Crystal & System & Method & Remark & Result \\
\hline
clean Ru(0001) & C atom (bonded to 2 H and 2 C; one of 2 alike) of intact adsorbed BuSH, surface coverage 0.99 nm⁻² & RPBE ΔSCF on r²SCAN+rVV10 geometries & not checked against measurements; at best metastable, as a reacted form is lower; the hole is probably overscreened in this small cell & core-level C 1s binding-energy shift (relative to C bonded to 2 H and 2 C in gaseous BuSH, the lower in binding energy of 2 such, after adding the adsorbate-free surface's work function) -0.81 eV \\
bare AlN (10-10) substrate & C atom (bonded to H, 2 C and Co; one of 5 alike) of intact adsorbed CoCp(CO)2, surface coverage 1.08 nm⁻² & HSE06 ΔSCF on r²SCAN+rVV10 geometries & not checked against measurements & core-level C 1s binding-energy shift (relative to C bonded to H, 2 C and Co in gaseous CoCp(CO)2) -0.72 eV \\
clean p(2×2)-reconstructed Si0.5Ge0.5(100) surface with asymmetric dimers & C atom (bonded to 3 H and C; one of 2 alike) of intact adsorbed Ru(EtCp)2, surface coverage 0.82 nm⁻² & HSE06 ΔSCF on r²SCAN+rVV10 geometries & not checked against measurements; one random arrangement of the alloy; partly dissociated, with a bond stretched by over 18% & core-level C 1s binding-energy shift (relative to C bonded to 3 H and C in gaseous Ru(EtCp)2) -0.34 eV \\
α-cristobalite SiO2 (101) with silanol number αOH = 4.9 nm⁻² (single silanols) & C atom (in C6H17HfN2O; bonded to 3 H and N; 3.9 Å above the adsorbate-free surface's top heavy atom) of the adsorbed product of the step O-Hf(NEtMe)3* + H2O → O-Hf(NEtMe)2(OH)* + HNEtMe (earlier: Hf(NEtMe)4 binds at O-H and loses NEtMe as HNEtMe), surface coverage 0.61 nm⁻² & PBEsol ΔSCF on r²SCAN+rVV10 geometries & not checked against measurements; the product may have lower forms & core-level C 1s binding-energy shift (relative to C bonded to 3 H and N in gaseous Hf(NEtMe)4, a mean over 4 such atoms) -0.16 eV \\
hydroxylated rutile SnO2(110), with 4.7 terminal OH and 4.7 bridging OH per nm² & C atom (in C2H6GaO; bonded to 3 H and C) of the adsorbed product of the step O-GaEt2* + H2O → O-GaEt(OH)* + C2H6 (earlier: GaEt3 binds at O-H and loses Et as C2H6), coverage 0.78 per nm² & HSE06 ΔSCF on r²SCAN+rVV10 geometries & not checked against measurements; the product may have lower forms & core-level C 1s binding-energy shift (relative to C bonded to 3 H and C in gaseous GaEt3) -0.51 eV \\
TiN(111), with a full layer of NH in the places of the next N & C atom (bonded to O, and to N of the surface) of intact adsorbed CO, coverage 1.08 per nm² & r²SCAN ΔSCF on r²SCAN+rVV10 geometries & not checked against measurements; an idealized termination; a bond of the surface opens & core-level C 1s binding-energy shift (relative to C bonded to O in gaseous CO, after adding the adsorbate-free surface's work function) -5.89 eV; initial-state part of the C 1s shift (relative to C bonded to O in gaseous CO, after adding the adsorbate-free surface's work function) -0.13 eV; final-state (screening) part of the C 1s shift (relative to C bonded to O in gaseous CO, after adding the adsorbate-free surface's work function) -5.76 eV \\
nitrided SiO2/4H-SiC (polar faces) & C atom (bonded to 4 Si at 1.81 to 1.98 Å; 2.8 Å from the defect's centre; 1.3 Å into the 4H-SiC from the interface at the Si face (0001) of 4H-SiC) at interstitial H (charge +1; 1.5 Å into the amorphous SiO2 from the interface at the Si face (0001) of 4H-SiC) in a stack & PBEsol ΔSCF on HSE06 geometries & atoms' shifts narrowly missed their lab check; one small model of the interface; includes a wider rearrangement of the stack; atoms move off their sites & core-level C 1s binding-energy shift (relative to the mean line inside the 4H-SiC without the defect) 0.98 eV; initial-state part of the C 1s shift (relative to the mean line inside the 4H-SiC without the defect) 1.01 eV; final-state (screening) part of the C 1s shift (relative to the mean line inside the 4H-SiC without the defect) -0.03 eV \\
hydroxylated m-HfO2(-111) termination (per nm²: 2.3 terminal OH, 2.3 μ-OH, 2.3 H2O) & C atom (in C12H33HfN4; bonded to 2 H, N and C; one of 4 alike) of reacted Hf(NEtMe)4 (turned into C12H33HfN4 (with H from the slab, on Hf and O)), surface coverage 0.76 nm⁻² & PBEsol ΔSCF on r²SCAN+rVV10 geometries & not checked against measurements; other products may be lower & core-level C 1s binding-energy shift (relative to C bonded to 2 H, N and C in gaseous Hf(NEtMe)4) -0.36 eV \\
Ge(100)-p(2×2) (clean, buckled dimers) & C atom (in C6H18N3Zr; bonded to 3 H and N; C-N 1.45 Å; one of 5 alike) of the adsorbed product of the step Zr(NMe2)4 → Zr(NMe2)3* + NMe2*, surface coverage 0.78 nm⁻² & PBEsol ΔSCF on r²SCAN+rVV10 geometries & not checked against measurements; the product may have lower forms & core-level C 1s binding-energy shift (relative to C bonded to 3 H and N in gaseous Zr(NMe2)4, a mean over 8 such atoms) 0.20 eV \\
clean Ta(110) & C atom (bonded to 3 H and Si; one of 5 alike) of intact adsorbed SiMe3(NHSiMe3), surface coverage 0.81 nm⁻² & PBEsol ΔSCF on r²SCAN+rVV10 geometries & not checked against measurements; the hole is probably overscreened in this small cell; a charge-transfer final state, so the main line may lie higher & core-level C 1s binding-energy shift (relative to C bonded to 3 H and Si in gaseous SiMe3(NHSiMe3), after adding the adsorbate-free surface's work function) 0.37 eV \\
bare a-Al2O3 surface & C atom (in C2H5S; bonded to 2 H, C and S) of reacted EtSH (split into C2H5S (on Al) and H (on O)), surface coverage 0.90 nm⁻² & PBEsol ΔSCF on r²SCAN+rVV10 geometries & not checked against measurements; one small patch, and a learned potential made the glass; other products may be lower & core-level C 1s binding-energy shift (relative to C bonded to 2 H, C and S in gaseous EtSH) -1.25 eV \\
uncovered, distorted (100) face of TaN in its cubic phase & C atom (bonded to 3 H and C; one of 2 alike) of intact adsorbed acetylacetone (enol), surface coverage 0.65 nm⁻² & PBEsol ΔSCF on r²SCAN+rVV10 geometries & not checked against measurements; the thin slab distorts; the surface is metastable, as it has a lower form; the slab is probably too thin, so it may be 0.4 eV off; at best metastable, as a reacted form is lower & core-level C 1s binding-energy shift (relative to C bonded to 3 H and C in gaseous Hacac, a mean over 2 such atoms, after adding the adsorbate-free surface's work function) -2.34 eV \\